Simulation summary

[r2SCAN+rVV10] amorphous In0.84Zn0.16O1.42 (remark: a learned potential made the glass): mass per unit volume = 6.668 g/cm^3, Young's modulus E = 102.246 GPa, average cation coordination number = 5.317, average bond distance = 2.135 Å, ΔE_form = -1.731 eV per atom
[r2SCAN+rVV10] amorphous Nb0.62La0.38O2.12 (remark: a learned potential made the glass): κ_min (Cahill-Pohl, 300 K) = 0.80 W/m·K, Cahill–Pohl κ_min in the high-temperature limit = 0.87 W/m·K, longitudinal sound speed cL = 4.60 km/s, shear sound velocity = 2.35 km/s
[r2SCAN+rVV10] amorphous C63Si32H5 at 2.841 g/cm³ (remark: a learned potential made the glass; this method failed its lab check; its conductivities tend to be low): AF thermal conductivity at 600 K = 1.54 W/m·K
[r2SCAN+rVV10] amorphous Si0.74Te0.26O2 (remark: a learned potential made the glass): mass per unit volume = 3.269 g/cm^3, Young's modulus E = 59.943 GPa, average cation coordination number = 4.020, average bond distance = 1.707 Å, ΔE_form = -2.469 eV per atom
[r2SCAN+rVV10] amorphous Ge0.32Sb0.27Se0.41 (remark: a learned potential made the glass): optical dielectric constant = 16.5, total static dielectric constant = 29.4
[r2SCAN+rVV10] amorphous N-Si-H (41.5 at.% Si and 5 at.% H, balance N, 2.8 g/cm3) (remark: a learned potential made the glass): site-averaged H Born charge = 0.14 e, site-averaged N Born charge = -2.48 e, site-averaged Si Born charge = 3.20 e
[r²SCAN] amorphous Y–O (40 at.% Y and 60 at.% O), substitutional C impurity at the O site, averaged over sites, EF = E_VBM, chemical potentials from graphite and the O2 molecule (remark: the same calculation in HSE06 failed its lab check; a learned potential made the glass): defect formation energy (q = +2) = 4.03 eV, defect formation energy (q = +1) = 6.12 eV, defect formation energy (q = 0) = 8.78 eV, defect formation energy (q = -1) = 11.37 eV, defect formation energy (q = -2) = 14.27 eV
[HSE] amorphous La–Si–O (18.2 at.% La, 18.2 at.% Si and 63.6 at.% O), substitutional Ce impurity at the La site (remark: this method failed its lab check; a learned potential made the glass): σ of ε(+1/0) − E_VBM over sites = 0.47 eV
[r2SCAN+rVV10] amorphous Ta63Si24Ti13 oxide (remark: a learned potential made the glass): cv (harmonic, 500 K) = 0.432 J g⁻¹ K⁻¹, cv (harmonic, 600 K) = 0.451 J g⁻¹ K⁻¹
[r²SCAN] amorphous La54Al46 oxide (remark: a learned potential made the glass): static relative permittivity εr = 17.984
[r2SCAN+rVV10] amorphous Zn0.52In0.33Si0.15O1.315 (remark: a learned potential made the glass; this method failed its lab check; its conductivities tend to be low): AF thermal conductivity at 100 K = 0.426 W/m·K, AF thermal conductivity at 150 K = 0.544 W/m·K, AF thermal conductivity at 200 K = 0.620 W/m·K, AF thermal conductivity at 250 K = 0.672 W/m·K, AF thermal conductivity at 400 K = 0.750 W/m·K, AF thermal conductivity at 500 K = 0.774 W/m·K
[HSE] amorphous ZrO2, Sr on Zr's site, mean over sites (remark: this method missed its lab check; a learned potential made the glass; only 3 of 6 sites gave a value): vertical CTL (-1 → -2) vs. VBM = 3.26 eV, vertical defect level below Ec, charge state -1 to -2 = 2.02 eV